DFT results

At the HSE06 on r2SCAN geometries level, an O atom (bonded to 4 In at 2.07 to 2.26 Å) in amorphous In-Zn-O with In:Zn = 5:1 (pristine, quenched model 3) (remark: such values missed their lab check; a learned potential made the glass) shows an oxygen-17 quadrupolar coupling C_Q of -1.87 MHz. According to r2SCAN, an O atom (bonded to 4 In; 3.22 Å from the defect) at an O vacancy holding two H (charge +2; as one H on metal and a hydroxyl; the missing O was bonded to 2 In and 2 Zn; nearest metals Zn at 1.9 Å, In at 2.4 Å, Zn at 2.7 Å, In at 2.7 Å and Zn at 3.1 Å) in amorphous In-Zn-O with In:Zn = 1:2 (remark: such values missed their lab check; a learned potential made the glass) has an oxygen-17 quadrupolar coupling C_Q of 2.02 MHz and an electric field gradient asymmetry parameter of 0.21. According to r2SCAN, an O atom (bonded to 2 In and 2 Zn at 1.95 to 2.14 Å) in amorphous In-Zn-O with In:Zn = 2:1 (pristine, quenched model 8) (remark: such values missed their lab check; a learned potential made the glass) has an oxygen-17 quadrupolar coupling C_Q of 1.34 MHz and an electric field gradient asymmetry parameter of 0.62. According to r2SCAN, an O atom (bonded to 3 In and 1 Ga; 3.73 Å from the defect) at an O vacancy with one H 3.2 Å away (charge -1; as H on metal; the missing O was bonded to 4 In; the metals nearest to the vacant site are In at 1.8 Å, In at 1.8 Å, In at 2.4 Å, In at 3.8 Å and In at 3.8 Å) in amorphous In-Ga-O with In:Ga = 3:1 (remark: such values missed their lab check; a learned potential made the glass; metals trap two of the electrons, and in HSE06 such forms are almost never as stable as charge +1) has an oxygen-17 quadrupolar coupling C_Q of 3.81 MHz and an electric field gradient asymmetry parameter of 0.53. At the r2SCAN level, an O atom (bonded to 3 Ga at 1.82 to 1.95 Å) (the lower in coupling of 2 such) in amorphous Ga-Zn oxide (Ga:Zn = 5:1) (defect-free, quenched sample 3) (remark: such values missed their lab check; a learned potential made the glass) shows an oxygen-17 quadrupolar coupling C_Q of 5.62 MHz and an electric field gradient asymmetry parameter of 0.65. At the r2SCAN level, an O atom (bonded to 3 In and 1 Zn; 2.38 Å from the defect) at an O vacancy (charge 0; the missing O was bonded to 2 In, 1 Ga and 1 Zn; nearest metals In at 1.7 Å, Ga at 1.8 Å, In at 2.7 Å, Zn at 2.7 Å and Ga at 3.6 Å) in amorphous InGaZnO_x (In/Ga/Zn molar ratio 3/1/2) (remark: such values missed their lab check; a learned potential made the glass; the sign means little, as η is near 1) shows an oxygen-17 quadrupolar coupling C_Q of 1.32 MHz and an electric field gradient asymmetry parameter of 0.96. At the LAK on r2SCAN geometries level, an O atom (bonded to 3 In and 1 Zn; 3.39 Å from the defect) at interstitial H (charge -1; as H on metal; nearest metals Zn at 1.6 Å, In at 2.0 Å, In at 2.7 Å, Ga at 3.1 Å and In at 3.4 Å) in amorphous InGaZnO_x (In/Ga/Zn molar ratio 3/1/1) (remark: such values missed their lab check; a learned potential made the glass; usually not the lowest form at this charge; the sign means little, as η is near 1) shows an oxygen-17 quadrupolar coupling C_Q of 1.27 MHz. According to HSE06 on r2SCAN geometries, an O atom (bonded to 3 Ga; 3.19 Å from the defect) (the higher in coupling of 2 such) at interstitial H (charge -1; as a hydroxyl; nearest metals Ga at 2.4 Å, Ga at 2.5 Å, Ga at 2.6 Å, Ga at 2.6 Å and Ga at 2.9 Å) in amorphous form of Ga2O3 (remark: such values missed their lab check; a learned potential made the glass; metals trap two of the electrons; includes a lasting rearrangement of the glass) has an oxygen-17 quadrupolar coupling C_Q of 4.04 MHz. At the LAK on r2SCAN geometries level, an O atom (bonded to 2 In and 2 Zn; 2.50 Å from the defect) at an O vacancy (charge +2; the missing O was bonded to 4 Zn; nearest metals Zn at 2.0 Å, Zn at 2.1 Å, Zn at 2.3 Å, Zn at 2.5 Å and Zn at 3.3 Å) in amorphous In-Zn-O with In:Zn = 1:5 (remark: such values missed their lab check; a learned potential made the glass; includes a lasting rearrangement of the glass) shows an oxygen-17 quadrupolar coupling C_Q of 2.97 MHz. At the HSE06 on r2SCAN geometries level, an O atom (bonded to 2 In and 1 Ga; 3.27 Å from the defect) at an O vacancy holding one H (charge -1; as H on metal; the missing O was bonded to 1 In, 2 Ga and 1 Zn; nearest metals In at 1.6 Å, Ga at 2.0 Å, Ga at 2.1 Å, Zn at 2.7 Å and Ga at 3.5 Å) in amorphous InGaZnO_x (In/Ga/Zn molar ratio 2/3/1) (remark: such values missed their lab check; a learned potential made the glass; it may ionize in a larger cell; metals trap two of the electrons, and in HSE06 such forms are almost never as stable as charge +1) shows an oxygen-17 quadrupolar coupling C_Q of 4.72 MHz. According to LAK on r2SCAN geometries, an O atom (bonded to 1 Ga and 2 Zn; 3.22 Å from the defect) at an O vacancy (charge +2; the missing O was bonded to 1 Ga and 3 Zn; nearest metals Zn at 2.2 Å, Zn at 2.3 Å, Zn at 2.3 Å, Ga at 2.7 Å and Zn at 3.2 Å) in amorphous In-Ga-Zn oxide (In:Ga:Zn = 1:1:2) (remark: such values missed their lab check; a learned potential made the glass) has an oxygen-17 quadrupolar coupling C_Q of 4.32 MHz. At the HSE06 on r2SCAN geometries level, an O atom (bonded to 2 In and 1 Zn; 3.38 Å from the defect) at an O vacancy holding one H (charge -1; as H on metal; the missing O was bonded to 1 In, 1 Ga and 1 Zn; nearest metals Zn at 1.7 Å, In at 1.9 Å, Ga at 2.3 Å, Ga at 2.6 Å and Ga at 3.1 Å) in amorphous form of InGaZnO4 (remark: such values missed their lab check; a learned potential made the glass; it may ionize in a larger cell; metals trap two of the electrons, and in HSE06 such forms are almost never as stable as charge +1) shows an oxygen-17 quadrupolar coupling C_Q of 5.53 MHz. At the r2SCAN level, an O atom (bonded to 3 In; 2.80 Å from the defect) at an O vacancy holding two H (charge +2; as one H on metal and a hydroxyl; the missing O was bonded to 3 In; nearest metals In at 2.2 Å, In at 2.3 Å, In at 2.4 Å, In at 3.2 Å and In at 3.2 Å) in amorphous form of In2O3 (remark: such values missed their lab check; a learned potential made the glass) shows an oxygen-17 quadrupolar coupling C_Q of 6.08 MHz and an electric field gradient asymmetry parameter of 0.33. According to HSE06 on r2SCAN geometries, an O atom (bonded to 2 In and 2 Zn at 1.88 to 2.22 Å) in amorphous InGaZnO_x (In/Ga/Zn molar ratio 2/1/3) (pristine, quenched model 3) (remark: such values missed their lab check; a learned potential made the glass) has an oxygen-17 quadrupolar coupling C_Q of 3.41 MHz. According to HSE06 on r2SCAN geometries, an O atom (bonded to 3 In and 1 Zn; 2.52 Å from the defect) at interstitial H (charge +1; as a hydroxyl; nearest metals Zn at 2.5 Å, In at 2.5 Å, Ga at 2.7 Å, In at 2.7 Å and In at 2.9 Å) in amorphous InGaZnO_x (In/Ga/Zn molar ratio 2/1/1) (remark: such values missed their lab check; a learned potential made the glass; includes a lasting rearrangement of the glass) has an oxygen-17 quadrupolar coupling C_Q of 1.81 MHz. According to HSE06 on r2SCAN geometries, an O atom (neighbours Ga at 1.83 Å (which has 4 O), Ga at 1.90 Å (4 O), Zn at 1.98 Å (4 O); 3.75 Å from the defect) at an O vacancy (charge 0; the missing O was bonded to 2 Ga and 2 Zn; nearest metals Ga at 1.2 Å, Ga at 1.6 Å, Zn at 2.4 Å, Zn at 2.4 Å and Zn at 3.4 Å) in amorphous Ga-Zn-O with Ga:Zn = 1:1 (remark: such values missed their lab check; a learned potential made the glass) has an oxygen-17 quadrupolar coupling C_Q of 5.49 MHz and an electric field gradient asymmetry parameter of 0.07.